DFT results

When the reaction O-H* + Hf(NMe2)4 → O-Hf(NMe2)3* + HNMe2 (first ligand exchange) on hydroxylated wurtzite ZnO(0001) with 5.6 bridging OH/nm² (in-plane supercell area 1.08 nm²) is calculated with RPBE//r2SCAN+rVV10 (remark: not checked against measurements; the polar slab has an unscreened field), the E_ads before reaction (negative = bound) is -0.24 eV, the energy of reaction between isolated reactants and isolated products is -0.87 eV, the E_rxn with the gaseous product still adsorbed, relative to the separated reactants is -0.75 eV and the energy needed to release the adsorbed product into the gas phase is -0.12 eV.
When interstitial O in NiAl (Pm-3m) (under 1 bar each of H2O and H2, if no compound forms) is calculated with PBEsol on rescaled r2SCAN geometries (remark: not checked against measurements), the common logarithm of the equilibrium O-to-host atom ratio in solid solution at 100 °C is -26.0, the common logarithm of the equilibrium O-to-host atom ratio in solid solution at 400 °C is -14.7 and the common logarithm of the equilibrium O-to-host atom ratio in solid solution at 800 °C is -9.3.
We ran r2SCAN+rVV10 on trimethyl(pyrrolidino)silane adsorbed on bare Co(0001) (not dissociated, surface concentration 0.68E14 cm-2) (remark: at best metastable, as a reacted form is lower in r2SCAN+rVV10) and found that its deformation energy of the substrate is 0.27 eV, its energy cost of distorting the adsorbate from its free geometry to its adsorbed geometry is 0.30 eV, its adsorbate-surface interaction energy E_int at the adsorbed geometry is -1.75 eV and its nonlocal vdW term of the adsorption energy is -0.77 eV.
When an In atom (with a share of the trapped electrons; neighbours O at 2.05, 2.10, 2.15 and 2.22 Å; nearest metal In at 2.81 Å; 5.82 Å from the defect) at an O vacancy holding one H (charge -1; as H on metal; the missing O was bonded to 2 Ga and 1 Zn; nearest metals Ga at 1.8 Å, Zn at 2.0 Å, Ga at 2.8 Å, Zn at 3.1 Å and Zn at 3.6 Å) in amorphous InGaZnO4 of low density (5.24 g/cm³) is calculated with HSE06 on r2SCAN geometries (remark: such values missed their lab check, which had only other elements; a learned potential made the glass; it may ionize in a larger cell; metals trap two of the electrons, and in HSE06 such forms are almost never as stable as charge +1; the sign means little, as η is near 1), the ¹¹⁵In NQCC (C_Q) is -195 MHz and the quadrupolar asymmetry is 0.95.
When a free-standing 1.21 nm diameter [100] nanowire of cobalt monosilicide (CoSi) (P2_13, #198) (48 atoms per unit cell, composition Co24Si24) is calculated with PBEsol on rescaled r2SCAN geometries (remark: not checked against measurements), the energy ΔE above the bulk crystalline phase (T = 0 K) is 0.554 eV per atom and the (E − E_bulk)/A at 0 K (A the nominal surface area) is 2.55 J/m2.
When aminated monoclinic HfO2(001), with 3.8 bridging NH2 and 3.8 bridging OH per nm², after adsorbing 5.7 HF per nm² (1.05 nm² cell) is calculated with r2SCAN+rVV10 (remark: a rebuilt layer, which a real surface needn't reach; from a provisional projection; the starting surface has a lower form), the avg. ICOHP (Hf–O back bonds, intact), before modification, surface Hf binding 1 added F is -4.40 eV and the post-modification mean ICOHP of surviving back bonds to O at surface Hf bonded to 1 added F is -4.56 eV.
When the Si-terminated tetragonal WSi2(112) surface with one Si atom at 2.5 Å depth replaced by S is calculated with rev-vdW-DF2 (remark: this method missed its lab check on pure metals), the ΔE for host + H2S(g) → host with S replacing one Si + H2(g) + Si(s) is 0.76 eV and the segregation energy ΔE_seg referenced to a like site 4.4 Å beneath the surface (negative values favour this site) is -0.11 eV.
We ran optB88-vdW//r2SCAN+rVV10 on tetrakis(dimethylamido)hafnium adsorbed on a full inhibitor layer of hexanethiol (bound by HexSH → C6H13S* + ½ H2; 6.1 per nm²) on bare (111) face of copper (in-plane cell area 1.48 nm²) (remark: not checked against measurements) and found that its molecular E_ads, negative for exothermic adsorption is -0.63 eV.
When AbA-BcB-AbA-BcB-stacked 4-layer WSe2 (stacking listed bottom to top, anions in uppercase, symmetric dual-gate doping, electronic temperature 300 K, fixed atomic positions) is calculated with rev-vdW-DF2 with spin-orbit coupling (remark: not checked against measurements; rough if the carriers fill a light pocket), the Fermi level relative to the valence band maximum at a hole density of 3×10¹³ cm⁻² is -54 meV, the Fermi level relative to the valence band maximum at a hole density of 1×10¹³ cm⁻² is 0 meV, the Fermi level relative to the valence band maximum at a hole density of 0.3×10¹³ cm⁻² is 41 meV, the Fermi level (CBM set to zero) when doped with 0.3×10¹³ electrons per square centimetre is -44 meV, the Fermi level (CBM set to zero) when doped with 1×10¹³ electrons per square centimetre is -6 meV and the Fermi level (CBM set to zero) when doped with 3×10¹³ electrons per square centimetre is 38 meV.
When Rh on Zr's site in amorphous Ru50Zr50 (mean over sites) is calculated with RPBE on r2SCAN geometries (remark: not checked against measurements; a learned potential made the glass; only 1 site gave a value), the formation energy of the substitutional atom, bulk Rh and Zr references is 1.10 eV.
We ran r²SCAN on tungsten (W) (Im-3m, #229) (under uniaxial tension along [110], all other stress components relaxed) (remark: past the first instability in r2SCAN) and found that its tensile stress (true) at 22.5% extension is 52.7 GPa, its tensile stress (true) at 25% extension is 53.8 GPa, its tensile stress (true) at 27.5% extension is 54.3 GPa, its tensile stress (true) at 30% extension is 54.1 GPa, its tensile stress (true) at 32.5% extension is 53.5 GPa and its tensile stress (true) at 35% extension is 52.3 GPa.
When a free-standing (001) film of 6 cation layers cut from monoclinic (P21/c) ZrO2 (with 1 HF taken up on each face per 27 Å² cell) is calculated with one-shot HSE06 on r2SCAN+rVV10 orbitals and geometries (remark: this method missed its lab check; sensitive to the arrangement of H; the k-mesh can miss a band edge), the E_vac − E_VBM(bulk) averaged over both surfaces is 8.54 eV.
When an As dangling bond (backed by one As, one Ga and one In) with added F near the interface of Al2O3 on As-terminated In0.5Ga0.5As(001) (0.9 Å into the In0.5Ga0.5As from interface 1, the upper As-terminated (001) face of In0.5Ga0.5As against Al2O3) is calculated with r²SCAN (remark: one site in one model; shallow levels aren't counted; a lower structure may be missing; the passivant doesn't stay bonded at the defect; the defect moves or rebonds away from this site), the lowest-energy charge state with the Fermi level at the In0.5Ga0.5As valence band edge is -1 e and the q(E_F = E_CBM), In0.5Ga0.5As is -2 e.
We ran r2SCAN+rVV10 on the 180° domain wall on (010) in polar orthorhombic (Pca21) Hf0.250Zr0.750O2 (with the tetragonal pattern reversed and the polar layers in register, which is locally Pbca, one random arrangement of 168 sites) and found that its average zirconium bond length within a domain is 2.159 Å, its average hafnium bond length within a domain is 2.146 Å, its Zr mean bond length (domain wall) is 2.157 Å and its Hf mean bond length (domain wall) is 2.144 Å.
We ran scalar-relativistic r2SCAN on an isolated neutral V–Lu atom pair (unrestricted formalism, lowest electronic state obtained) and found that its number of excess majority-spin electrons at a distance of 0.7 Å is 0.00, its number of excess majority-spin electrons at a distance of 0.8 Å is 2, its number of excess majority-spin electrons at a distance of 0.9 Å is 2, its number of excess majority-spin electrons at a distance of 1 Å is 2, its number of excess majority-spin electrons at a distance of 1.1 Å is 2 and its number of excess majority-spin electrons at a distance of 1.2 Å is 2.
When the aqueous cleavage of the Si-H bond of Si(OH)F2-H by water (3 further explicit waters, in pure water, associative path) is calculated with ωB97M-V/C-PCM//B3LYP-D4 (remark: this method missed its lab check), the Gibbs free energy of the reactant complex relative to the separated reactants at 25 °C is 17.1 kJ mol⁻¹, the free energy of the Si–O bond-forming transition state TS1 relative to the isolated reactants at 25 °C is 22.2 kJ mol⁻¹, the ΔG of the adduct intermediate with respect to the separate reactants at 25 °C is 23.3 kJ mol⁻¹, the relative Gibbs free energy of transition state 2 at 25 °C (Si–H bond cleavage plus 3 H transfers, separated reactants = 0) is 84.6 kJ mol⁻¹ and the relative Gibbs energy of the post-reaction complex (25 °C, separated reactants as zero) is -81.3 kJ mol⁻¹.
When the aqueous reaction HF + H8O7Si5 (SMILES O[Si]12O[SiH2]O[SiH](O[SiH2]O1)O[SiH2]O2) → H9FO7Si5 (SMILES O[SiH2]O[SiH]1O[SiH2]O[Si](O)(F)O[SiH2]O1) (undissociated species, c = 1 mol/L, pure H2O as implicit solvent only) is calculated with LC-ωPBE-D3(BJ)/SMD//B3LYP-D4 (remark: checked against only a few measurements; the continuum hydrates HF too weakly), the Gibbs free energy of reaction at 25 °C is -9.3 kJ mol⁻¹.
When MoO2Br2 adsorbed on a full inhibitor layer of bis(dimethylamino)dimethylsilane (bound by SiMe2(NMe2)2 → SiC6H17N2* + ½ H2; 2.0 per nm²) on bare (110) face of molybdenum (in-plane cell area 1.54 nm²) is calculated with transition-state theory on rev-vdW-DF2//r2SCAN+rVV10 (remark: not checked against measurements; it binds more strongly between the inhibitors; the adsorbed precursor is ionized, so this holds only at about one per cell; with estimated vibrations), the Arrhenius activation energy of molecular desorption at 400 °C is 1.10 eV, the log10[k_des,mol (s⁻¹)] at 250 °C is 6.4, the log10[k_des,mol (s⁻¹)] at 400 °C is 8.8 and the log10[k_des,mol (s⁻¹)] at 550 °C is 10.3.
We ran B2GP-PLYP-D3(BJ)//ωB97X-D3(BJ) on electron-impact cracking of AlFCl2 gas to AlCl2⁺ + F + 2e⁻ (remark: not checked against measurements) and found that its thermodynamic threshold (T = 0 K) is 14.36 eV.
We ran RPBE on rescaled rev-vdW-DF2 geometries on subsurface interstitial O under the Ru/Si-terminated CsCl-type RuSi(110) surface (1.4 O atoms/nm², lowest-energy site within 2.15 Å below the surface) (remark: the same calculation in rev-vdW-DF2 missed its lab check on pure metals) and found that its absorption energy (O referenced to gas-phase H2O − H2, negative = exothermic) is 3.53 eV and its energy difference ΔE with respect to O at the surface adsorption site is 3.33 eV.
We ran r2SCAN+rVV10 on r2SCAN geometries on one impact of a neutral 25 eV Ar atom on initially bare Si(100), with buckled dimers (p(2×2)), after adding 13.5 F per nm² (incident along the normal, aimed at a point 0.1 Å from the highest Si atom, on a line that passes 1.30 Å from F 0.8 Å above the top and 1.50 Å from F 0.6 Å above the top, slab at 0 K, at the moment of the greatest force on the projectile) (remark: not checked against measurements; one trajectory, not a mean) and found that its potential energy V (zero for the slab at rest with the projectile far away) is 12.84 eV.
We ran HSE06 on r2SCAN geometries on an O atom (bonded to 2 In, 1 Ga and 1 Zn; 2.85 Å from the defect) at an O vacancy holding one H (charge +1; as H on metal; the missing O was bonded to 2 Ga and 1 Zn; nearest metals Ga at 1.8 Å, Zn at 2.1 Å, Ga at 2.3 Å, Zn at 2.9 Å and In at 3.2 Å) in amorphous oxide with a metal composition of In:Ga:Zn = 2:1:2 (remark: such values missed their lab check; a learned potential made the glass) and found that its electric quadrupole coupling constant C_Q of the O-17 nucleus is 3.64 MHz.
We ran B2GP-PLYP-D3(BJ)//ωB97X-D3(BJ) on neutral loss of NH3 on electron ionization of gaseous ZrF4(NH3) (products: ZrF4⁺ + NH3 + 2 e⁻) (remark: not checked against measurements) and found that its thermodynamic threshold (T = 0 K) is 15.02 eV.
When gaseous Nb(O)Me2⁻ (triplet, anion of: dimethyloxoniobium) is calculated with ωB97X-D3(BJ) (remark: a ground state's spin is unsure), the d(Nb–O) is 1.735 Å, the centre-to-ligand Nb–C distance is 2.276 Å, the angle between two Nb–C bonds is 119 ° and the angle between the Nb–C and Nb–O bonds is 120 °.
When gaseous MoCp(CO)2 (name: dicarbonyl(cyclopentadienyl)molybdenum) is calculated with B2GP-PLYP-D3(BJ)//ωB97X-D3(BJ) (remark: not checked against measurements; spin-contaminated), the first VDE of the corresponding monoanion is 2.16 eV.
We ran scalar-relativistic CCSD(T) on an isolated neutral H–Cs atom pair (CM-frame energies, classical scattering off the repulsive wall of the lowest electronic state found) (remark: not checked against measurements; less sure, as one determinant describes the pair poorly) and found that its transport cross section at 1000 eV is 0.222 Å² and its transport cross section at 3000 eV is 0.0715 Å².
When Mn/InSe monolayer with one upper-face Se monovacancy (one Mn atom, no substrate) is calculated with RPBE on r2SCAN+rVV10 geometries (remark: the same calculation in r2SCAN+rVV10 missed its lab check), the −ΔE_ads at the most stable site, relative to the free atom is 2.44 eV, the saddle-point energy for passing through, measured from the free-atom limit is -0.81 eV, the lowest-energy-site energy with respect to an adatom on the pristine monolayer is -2.09 eV and the energy of the penetration transition state referenced to the adatom on the pristine sheet is -0.46 eV.
When polar orthorhombic HfO2 with Si substituting for 3.12% of the cations (fully relaxed, single Hf31SiO64 SQS) is calculated with PBEsol (remark: not checked against measurements), the ε_∞ (mean) is 5.09.
When the gas-phase dissociation MoClI → MoCl + I is calculated with CCSD(T)//ωB97X-D3(BJ) (remark: not checked against measurements), the bond strength (BDE, 0 K) is 2.63 eV.
When the gas-phase ion-pair formation e⁻ + GeMeI2 → GeMeI⁺ + I⁻ + e⁻ is calculated with B2GP-PLYP-D3(BJ)//ωB97X-D3(BJ) (remark: not checked against measurements), the thermodynamic threshold (T = 0 K) is 6.98 eV.
We ran ωB97M-V/SMD//B3LYP-D4 on the cleavage of the Si–O bond of Si(OH)F2-OH by F⁻ in water (3 extra explicit H2O, [etchant] = 1 M, associative pathway) (remark: this method missed its lab check) and found that its E_el(INT3, adduct) − E_el(separated reactants) is -61.7 kJ mol⁻¹ and its TS4 electronic energy relative to infinitely separated reactants (Si-O bond scission) is -56.4 kJ mol⁻¹.
When the aqueous cleavage of the Si-O bond of Si(NH2)(OH)2-OSiH3 (a cluster model of silicon oxynitride) by H3PO4 (3 further explicit waters, etchant at 1 mol/L, associative path) is calculated with LC-ωPBE-D3(BJ)/SMD//B3LYP-D4 (remark: this method missed its lab check; the change with temperature is unreliable; probably overstates the barrier, as another protonated group would leave first), the decadic logarithm of the Eyring–Polanyi rate per bond in s⁻¹ at 80 °C with etchant at 1 mol dm⁻³ is 2.7 and the decadic logarithm of the Eyring–Polanyi rate per bond in s⁻¹ at 160 °C with etchant at 1 mol dm⁻³ is 4.6.